Mn6IrCo (P-6m2) / HSE / density of states N(E) averaged over approximately EF ± 0.4 eV 0.742 states/eV per atom
Ta2NbW5 (P-4m2), Ti substituting for Nb, 1 in 4 / HSE / density of states N(E) averaged over approximately EF ± 0.4 eV 0.521 states/eV per atom
AgCuSnTe3 (P2_1/m), neutral Te-on-Sn antisite defect, 24-atom supercell / r²SCAN / average outward breathing displacement of the defect's nearest neighbours -0.020 Å / displacement d_max of the most displaced host atom 0.239 Å
LaZnSi (P-6m2), (11-20) surface, 10.4 Å film / r²SCAN / workfunction 3.4 eV
Ta2MnFe (Fm-3m), (110) surface, 4.3 Å film / r²SCAN / workfunction 4.6 eV
Ga3Se2S (P3m1), Bi substitutional on S (site 2 of 2), 1 of 6 replaced / PBEsol+D3(BJ) (remark: doubtful) / net spin magnetization integrated over the cell 0.147 Bohr magnetons / maximum local spin moment 0.020 Bohr magnetons
Hf10PtSb5 (C2), neutral Sb-on-Hf antisite (15-fold site), 32-atom cell, from the pure elements / r2SCAN+SOC (remark: doubtful: it includes the strain energy of another functional's geometry) / defect formation enthalpy ΔHf 1.8 eV
Ir5Co9 (P3m1) / BLYP / density of states N(E) averaged over approximately EF ± 0.4 eV 1.264 states/eV per atom / degree of spin polarisation around EF -7.48 % / maximum local spin moment 1.641 Bohr magnetons
Nb6Ag3Hg (Amm2) / r²SCAN / transverse sound velocity vt of the polycrystalline aggregate 2.401 km/s / Debye temperature ΘD from the average sound velocity 305.9 K
LaPdZn11 (P-1) / GGA-PBEsol / a-axis lattice constant 5.043 Å / cell length b 6.798 Å / c-axis lattice parameter 6.800 Å
Y4GeBiSe2 (P2/m), neutral Se interstitial, 32-atom cell / HSE / density of states N(E) averaged over approximately EF ± 0.4 eV 0.233 states/eV per atom
Au2AgZn (P4/mmm), neutral Ag-on-Au antisite, 32-atom cell / r²SCAN / density of states N(E) averaged over approximately EF ± 0.4 eV 0.250 states/eV per atom
titanium(III) oxide (Immm), Zr substitutional on Ti, 7.14% Zr-doped / r²SCAN / density of states N(E) averaged over approximately EF ± 0.4 eV 0.427 states/eV per atom
Ag2AlGaCl2Br6 (P1) / GGA-PBEsol / harmonic average of the effective mass of holes over crystal directions 2.215 m_0 / enthalpy of mixing ΔH_mix from the P1 end members AgGaClBr3 and AgAlClBr3 0.073 meV atom⁻¹
PdZrMoSe6 (Cm), isolated sheet, 2-layer slab / r2SCAN+D3(BJ) (remark: doubtful) / workfunction 5.7 eV
V2CS (P63/mmc), Mg substituting for V, 1 in 16 / GGA-PBEsol / a-axis lattice constant 3.094 Å / c-axis lattice parameter 10.65 Å / average bond length at the dopant site (3 nearest neighbors) 2.154 Å / ΔV_atom/V_atom 1.294 %